Computed values

Within r²SCAN, La3Ru2 (R-3c) is found to have a λ at the reflectance dip of 610 nm and a dip reflectance of 53 %. CoIrTe6 (R-3) was studied in r²SCAN, where its λ at the reflectance dip equals 430 nm and its dip reflectance equals 56 %. orthorhombic LaMg₅Ir₂ (Immm, orthorhombic) was studied in r²SCAN, where its λ at the reflectance dip equals 440 nm and its dip reflectance equals 50 %. tetragonal MgTi (P4/nmm, tetragonal) was studied in r²SCAN, where its λ at the reflectance dip equals 480 nm and its dip reflectance equals 62 %. tetragonal ordered NiRhAs₀.₅P₀.₅ (P4mm, tetragonal) was studied in r²SCAN, where its λ at the reflectance dip equals 470 nm and its dip reflectance equals 47 %. Within r²SCAN, orthorhombic BaSr₃Au₃ (Cmcm, orthorhombic) is found to have a λ at the reflectance dip of 520 nm and a dip reflectance of 59 %. tetragonal CaTaIr₂ (P4/mmm, tetragonal) was studied in r²SCAN, where its λ at the reflectance dip equals 610 nm and its dip reflectance equals 46 %. Pd3Se2 (R32) was studied in r²SCAN, where its λ at the reflectance dip equals 630 nm and its dip reflectance equals 56 %.